| compound | symmetry | system | method | computed band gap [eV] |
|---|---|---|---|---|
| AgBi3O4Br2 | Amm2 | (110) surface, 3.9 Å film | HSE06 | 3.4 |